DFT results

TaW2Mo2C5 [No. 156] / MACE-MPA-0 (machine-learned potential) / volume 10.5 Å³ per atom